First-principles data

1. orthorhombic Pr5Pb2Bi2 in Cmce: DFT-r2SCAN (remark: 4f levels left out) calculated band gap 0.00 eV